AgTa2Te4 (C2/m, #12) / DFT-r2SCAN / crystallographic density Dx: 9.06 g/cm3 / decomposition energy ΔEd (compound minus competing phases): 45 meV/atom / cohesion energy: 4.28 eV atom⁻¹ / DOS at the Fermi level: 0.43 per eV per atom
InGa3N4 (Cm) / DFT-r2SCAN / compression modulus: 177 GPa
In3GaP4 (P-43m, #215), cadmium substituting for indium (Cd_In) / the study of a defect (r²SCAN, against HSE06's band edges) / ΔEf of the defect at midgap under optimal growth conditions for its formation: 0.37 eV
cubic perovskite YRh3B(111) surface / DFT-r2SCAN / workfunction: 4.51 eV
Ca5Ga2As6 (Pbam, #55) / the study of doping limits (r²SCAN, against HSE06's band edges) / n-type doping limit below the CBM: -0.337 eV / p-type doping limit above the VBM: -0.65 eV
TcCuAl2 (P4/mmm), (111) surface / DFT-r2SCAN / surface energy per unit area: 1.80 J m-2
Eu3HgO (Pm-3m, #221) / r²SCAN+rVV10 / net spin moment: 4.49 Bohr magnetons per atom
SrCa2Ti2O7(100) surface (Cmc21, #36) / DFT-r2SCAN (remark: on (100), next to Ca and O) / r2SCAN final-state (FS) energy of H2 split into neighbouring adsorbates: 0.01 eV
Co2GaAl(110) surface (P4/mmm, #123) / DFT-r2SCAN / H2O adsorption energy ΔE_ads in the molecular state from r2SCAN: -0.32 eV
Mn5Ga (C2/m), (10-1) surface / DFT-r2SCAN / workfunction: 3.49 eV
Ta2W2O11 (R-3m, #166), sodium interstitial defect (Na_i) / the study of a defect (r²SCAN+rVV10, against HSE06's band edges) / ΔEf of the defect at midgap under optimal growth conditions for its formation: -1.22 eV / interstitial formation energy at mid-gap (elemental reference): -3.90 eV / formation energy of the defect on its preferred site (Fermi level at midgap, most favourable chemical potentials): -1.22 eV
ScB3O6 (Ibam, #72) / DFT-HSE06 / calculated Eg: 5.83 eV